Calculated properties

## Al3Ni4Hf (R-3m), Zn on the Al site (8-fold site), 1 out of 12
DFT (r2SCAN) results
substitution energy: 0.89 eV

## ordered In0.625Al0.375As0.25Sb0.75 (Pm), Te on the Sb site (site 1 of 6), 1 out of 12
optB88-vdW results
remark: doubtful: it includes the strain energy of another functional's geometry
substitution energy: -0.11 eV

## HgSbAs (P3m1), Bi on the Sb site, 1 out of 9
optB86b-vdW results
remark: doubtful: it includes the strain energy of another functional's geometry
substitution energy: 0.03 eV

## Nb3Te4 (P63/m), Na substituting for Nb, 1 in 18
r²SCAN+SOC results
remark: doubtful: it includes the strain energy of another functional's geometry
substitution energy: 0.27 eV

## TaSi2 (P3_112), Nb on the Si site, 1 out of 18
DFT (PBEsol) results
substitution energy: 2.14 eV

## ordered Hf0.5Zr0.5TaSe4 (Cm), Br on the Se site (site 6 of 8), 1 out of 16
rVV10 results
substitution energy: -0.40 eV

## ZnPt2RhO6 (Cmmm), Pd on the Pt site, 1 out of 6
PET-OMat-S (machine-learned potential) results
substitution energy: 0.22 eV

## Fe6Si (R-3m), Ru on the Fe site (next to 8 Fe), 1 out of 24
PET-OMat-S (machine-learned potential) results
substitution energy: 0.73 eV

## gamma-GaSe, Na on the Ga site (site 1 of 2), 1 out of 14
rVV10 results
substitution energy: 0.34 eV

## ScAgZn2 (Fm-3m), Lu substituting for Sc, 1 in 8
hybrid DFT (HSE06) results
remark: doubtful: it includes the strain energy of another functional's geometry
substitution energy: 0.17 eV

## Ga4BaO7 (C2/c), S on the O site (site 3 of 4), 1 out of 14
hybrid DFT (HSE06) results
remark: doubtful: it includes the strain energy of another functional's geometry
substitution energy: 2.16 eV

## Bi2CuKS4 (P2_1), Ca on the K site, 1 out of 4
DFT (r2SCAN) results
remark: doubtful
substitution energy: -0.61 eV

## A15 Nb3Sn (Pm-3n), Bi substituting for Sn, 1 in 8
DFT (PBEsol) results
substitution energy: 0.75 eV

## hexagonal GaTe (P63/mmc), Zn substituting for Te, 1 in 16
HSE06+D3(BJ) results
remark: doubtful: it includes the strain energy of another functional's geometry
substitution energy: 2.93 eV

## Sn3ZrS5Se3 (P3m1), N on the S site (site 3 of 5), 1 out of 15
r²SCAN+rVV10 results
remark: doubtful: it includes the strain energy of another functional's geometry
substitution energy: 1.95 eV

## InCuLu (P31m), Sc on the Lu site, 1 out of 9
optB88-vdW results
remark: doubtful: it includes the strain energy of another functional's geometry
substitution energy: 0.06 eV